When a free-standing 1.12 nm thick (100) film of PdSi in Pnma (16 atomic layers, both faces Si-terminated and cut 0.97 Å above the next Pd layer, 300 K, current along [001]) is calculated with PBEsol + non-self-consistent spin-orbit coupling on rescaled r2SCAN geometries (remark: not checked against measurements), the ballistic Landauer conductance per unit width at μ − EF = -0.2 eV is 3.55 G₀/nm, the ballistic Landauer conductance per unit width at μ − EF = -0.1 eV is 4.39 G₀/nm, the ballistic Landauer conductance per unit width at μ − EF = +0.1 eV is 5.81 G₀/nm and the ballistic Landauer conductance per unit width at μ − EF = +0.2 eV is 6.31 G₀/nm. When B_i migration in tetragonal intermetallic Ru2Al3 in I4/mmm is calculated with RPBE on rescaled r2SCAN geometries (remark: not checked against measurements), the classical energy barrier to three-dimensional migration (no ZPE) is 1.98 eV and the 3D diffusion barrier with r2SCAN zero-point correction is 1.95 eV.